transition-state theory on ωB97M-V//r2SCAN+rVV10 with a CCSD(T) cluster correction run on hydroxylated (101) surface of α-cristobalite SiO2, 4.9 OH nm⁻², all single silanols, reaction O-SiH3* + NH3 → O-SiH2(NH2)* + H2 (co-reactant's ligand exchange; following O-H* + SiH3(NiPr2) → O-SiH3* + HNiPr2; the grafted Si is bonded to one O of the surface), 1.63 nm² cell (remark: r2SCAN+rVV10 missed its lab check on barriers; a higher saddle may lie on the way) finished: log₁₀ of the rate of crossing the barrier from the gas, per free site, in s⁻¹, at p = 1 Torr and T = 100 °C = -11.0, log₁₀ of the rate of crossing the barrier from the gas, per free site, in s⁻¹, at p = 1 Torr and T = 200 °C = -8.6, log₁₀ of the rate of crossing the barrier from the gas, per free site, in s⁻¹, at p = 1 Torr and T = 300 °C = -7.1, log₁₀ of the rate of crossing the barrier from the gas, per free site, in s⁻¹, at p = 1 Torr and T = 400 °C = -6.0, log10(k/s⁻¹) from the adsorbed state at 100 °C = -9.0, log10(k/s⁻¹) from the adsorbed state at 200 °C = -5.0
transition-state theory on HSE06-D3(BJ)//r2SCAN+rVV10 run on clean Si(001) 2×1, reaction Si2H6(g) → SiH3* + SiH3* (dissociative adsorption; the two halves go to the two atoms of one dimer) at whichever two nearby dimer atoms give the lowest path (bare Si and bare Si), 2.36 nm² cell (remark: r2SCAN+rVV10 missed its lab check on barriers; a lower path may exist) finished: log₁₀ of the rate of crossing the barrier from the gas, per free site, in s⁻¹, at p = 1 Torr and T = 400 °C = 2.3, log₁₀ of the rate of crossing the barrier from the gas, per free site, in s⁻¹, at p = 1 Torr and T = 600 °C = 2.3, log₁₀ of the rate of crossing the barrier from the gas, per free site, in s⁻¹, at p = 1 Torr and T = 800 °C = 2.3, log₁₀ of the rate of crossing the barrier from the gas, per free site, in s⁻¹, at p = 1 Torr and T = 1000 °C = 2.4, log10(k/s⁻¹) from the adsorbed state at 400 °C = 7.1, log10(k/s⁻¹) from the adsorbed state at 600 °C = 8.3
transition-state theory on rev-vdW-DF2//r2SCAN+rVV10 run on H-precovered 4H-SiC(000-1) surface with bilayer steps, bare only where the reaction needs open sites, reaction SiH3CH3(g) → SiH2CH3* + H* (dissociative adsorption) at two neighbouring atoms of a step's edge (bare Si and bare Si), 2.62 nm² cell (remark: r2SCAN+rVV10 missed its lab check on barriers; a barrierless path may exist; a spin crossing wasn't calculated; a structure isn't fully relaxed; its electronic state is in doubt) finished: log₁₀ of the rate of crossing the barrier from the gas, per free site, in s⁻¹, at p = 1 Torr and T = 1100 °C = 3.6, log₁₀ of the rate of crossing the barrier from the gas, per free site, in s⁻¹, at p = 1 Torr and T = 1350 °C = 3.5, log₁₀ of the rate of crossing the barrier from the gas, per free site, in s⁻¹, at p = 1 Torr and T = 1600 °C = 3.5
transition-state theory on HSE06-D3(BJ)//r2SCAN+rVV10 run on Cl-covered Ge(110), reaction SiCl2(g) + Cl* → SiCl3* (insertion in a surface bond) at a surface Ge atom, 1.36 nm² cell (remark: not checked against measurements; includes the strain of a crowded layer) finished: log₁₀ of the rate of crossing the barrier from the gas, per free site, in s⁻¹, at p = 1 Torr and T = 300 °C = -0.2, log₁₀ of the rate of crossing the barrier from the gas, per free site, in s⁻¹, at p = 1 Torr and T = 400 °C = 0.1, log₁₀ of the rate of crossing the barrier from the gas, per free site, in s⁻¹, at p = 1 Torr and T = 500 °C = 0.3, log10(k/s⁻¹) from the adsorbed state at 300 °C = 7.1, log10(k/s⁻¹) from the adsorbed state at 400 °C = 7.8, log10(k/s⁻¹) from the adsorbed state at 500 °C = 8.2